DFT results

crystal & functional & mean surface energy [J/m²] & spread of the work function [meV] & mean surface stress [N/m] \\
\hline
TaMo (B2) at Mo richness 0 & VASP (PBEsol) & 2.75 & 384 & 1.47 \\